First-principles data

- the gas-phase dissociation MoOCl(OEt)⁻ → MoCl(OEt)⁻ + O: ωB97M-V//ωB97X-D3(BJ) (remark: not checked against measurements) energy of dissociation at 0 K 6.80 eV
- the gas-phase dissociation CHF2CHF2⁻ (in loosely held pieces) → CHF2CHF⁻ (as loosely held pieces) + F, parent molecule: 1,1,2,2-tetrafluoroethane: ωB97M-V//ωB97X-D3(BJ) (remark: not checked against measurements; the ion is at best metastable) energy of dissociation at 0 K 2.71 eV
- cleavage of free SiH2Br2⁺ into SiHBr2 and H with the charge retained on the H fragment: ωB97M-V//ωB97X-D3(BJ) (remark: not checked against measurements) energy of dissociation at 0 K 6.97 eV
- gas-phase dissociation SnH3(NEt2)⁺ → SnH3 + NEt2⁺ (rearranged): ωB97M-V//ωB97X-D3(BJ) (remark: not checked against measurements) energy of dissociation at 0 K 0.30 eV
- gas-phase dissociation CF3COMe⁻ → CF3C(O)CH2 + H⁻, parent molecule: 1,1,1-trifluoroacetone: ωB97M-V//ωB97X-D3(BJ) (remark: not checked against measurements) energy of dissociation at 0 K 3.46 eV
- gas-phase dissociation BF3(NCMe)⁻ → BF2(NCMe)⁻ + F, NCMe: acetonitrile: ωB97M-V//ωB97X-D3(BJ) (remark: not checked against measurements) energy of dissociation at 0 K 5.45 eV
- the gas-phase dissociation TiF2(NH3)⁻ → TiF(NH3) + F⁻: ωB97M-V//ωB97X-D3(BJ) (remark: not checked against measurements; spin-contaminated; a ground state's spin is unsure) energy of dissociation at 0 K 3.65 eV
- cleavage of free CoI(CO)2⁺ into Co(CO)2 and I with the charge retained on the I fragment: ωB97M-V//ωB97X-D3(BJ) (remark: not checked against measurements; the double hybrid and the other functionals disagree; includes a large, rough spin-orbit shift; a ground state's spin is unsure) energy of dissociation at 0 K 4.66 eV
- unimolecular decomposition of the free ZrCl4 cation to Cl + ZrCl3⁺: ωB97M-V//ωB97X-D3(BJ) (remark: not checked against measurements) energy of dissociation at 0 K 1.45 eV
- gas-phase dissociation n-C5H12⁺ → nPr⁺ (rearranged) + C2H5, parent molecule: pentane: ωB97M-V//ωB97X-D3(BJ) (remark: not checked against measurements) energy of dissociation at 0 K 0.79 eV
- cleavage of free WBr5⁺ into WBr4 and Br with the charge retained on the Br fragment: ωB97M-V//ωB97X-D3(BJ) (remark: not checked against measurements) energy of dissociation at 0 K 4.96 eV
- AlH2 + PH3⁺ product channel in the gas-phase dissociation of AlH2(PH3)⁺: ωB97M-V//ωB97X-D3(BJ) (remark: not checked against measurements) energy of dissociation at 0 K 4.55 eV
- elimination of a neutral Cl atom from gaseous SiCl(OH)3⁻ (a loosely bound anionic complex) to form Si(OH)3⁻: ωB97M-V//ωB97X-D3(BJ) (remark: not checked against measurements; the ion is at best metastable) energy of dissociation at 0 K 3.39 eV
- gas-phase dissociation Ga(C5Me5)Me2⁺ (rearranged) → GaMe2⁺ + C5Me5: ωB97M-V//ωB97X-D3(BJ) (remark: not checked against measurements) energy of dissociation at 0 K 1.80 eV
- gas-phase elimination of an atomic fluorine anion from FeF3⁻ to leave FeF2: ωB97M-V//ωB97X-D3(BJ) (remark: not checked against measurements; unsure, as CCSD(T) disagrees) energy of dissociation at 0 K 3.54 eV
- gas-phase dissociation Zr(NMe2)(OH)2⁺ → Zr(NMe2)(OH)⁺ + OH: ωB97M-V//ωB97X-D3(BJ) (remark: not checked against measurements) energy of dissociation at 0 K 5.50 eV
- HfF3(NH2)⁻(g) → HfF3(g) + NH2⁻(g): ωB97M-V//ωB97X-D3(BJ) (remark: not checked against measurements) energy of dissociation at 0 K 4.04 eV
- the gas-phase dissociation Hf(MeCp)(NMe2)⁺ (rearranged) → Hf(NMe2) + MeCp⁺: ωB97M-V//ωB97X-D3(BJ) (remark: not checked against measurements; a ground state's spin is unsure) energy of dissociation at 0 K 6.67 eV
- cleavage of free C2H3Cl⁺ into CHClCH and H with the charge retained on the H fragment, parent molecule: chloroethylene: ωB97M-V//ωB97X-D3(BJ) (remark: not checked against measurements) energy of dissociation at 0 K 8.49 eV
- gas-phase dissociation OiPr⁻ → Me2CO + H⁻, parent molecule: isopropoxyl radical: ωB97M-V//ωB97X-D3(BJ) (remark: not checked against measurements) energy of dissociation at 0 K 1.42 eV
- gas-phase dissociation HfCpCl2⁻ → HfCl2⁻ + Cp: ωB97M-V//ωB97X-D3(BJ) (remark: not checked against measurements; a ground state's spin is unsure) energy of dissociation at 0 K 4.01 eV
- gas-phase dissociation RuCpCl(CO)⁺ → RuCpCl + CO⁺: ωB97M-V//ωB97X-D3(BJ) (remark: not checked against measurements) energy of dissociation at 0 K 7.70 eV
- unimolecular decomposition of the free C2HF5 cation to H + C2F5⁺, parent molecule: pentafluoroethane: ωB97M-V//ωB97X-D3(BJ) (remark: not checked against measurements) energy of dissociation at 0 K 1.63 eV
- gas-phase dissociation Ta(NMe2)4⁻ → Ta(NMe2)3 + NMe2⁻: ωB97M-V//ωB97X-D3(BJ) (remark: not checked against measurements; the ion is at best metastable) energy of dissociation at 0 K 2.88 eV
- SiF2Cl2⁻(g) → SiFCl2⁻(g) + F(g): ωB97M-V//ωB97X-D3(BJ) (remark: not checked against measurements) energy of dissociation at 0 K 4.31 eV
- the gas-phase dissociation GaH2(OtBu)⁻ → GaH(OtBu)⁻ + H: ωB97M-V//ωB97X-D3(BJ) (remark: not checked against measurements) energy of dissociation at 0 K 2.00 eV
- bond cleavage in isolated Pd(CO)2⁻ giving Pd(CO)⁻ + CO: ωB97M-V//ωB97X-D3(BJ) (remark: not checked against measurements) energy of dissociation at 0 K 1.35 eV
- gas-phase dissociation Hf(MeCp)(NMe2)⁺ (rearranged) → Hf(MeCp)⁺ + NMe2: ωB97M-V//ωB97X-D3(BJ) (remark: not checked against measurements; a ground state's spin is unsure; spin-contaminated) energy of dissociation at 0 K 4.27 eV
- the gas-phase dissociation Te(OH)(OiPr)⁺ → Te(OH)⁺ + OiPr: ωB97M-V//ωB97X-D3(BJ) (remark: not checked against measurements) energy of dissociation at 0 K 3.09 eV
- gas-phase dissociation AlBr3(NHMe2)⁺ → AlBr2(NHMe2) + Br⁺: ωB97M-V//ωB97X-D3(BJ) (remark: not checked against measurements) energy of dissociation at 0 K 7.04 eV
- cleavage of free AlOBr⁺ into AlO and Br with the charge retained on the Br fragment: ωB97M-V//ωB97X-D3(BJ) (remark: not checked against measurements) energy of dissociation at 0 K 5.64 eV
- gas-phase dissociation LaHEt2⁻ → LaHEt + C2H5⁻: ωB97M-V//ωB97X-D3(BJ) (remark: not checked against measurements) energy of dissociation at 0 K 3.32 eV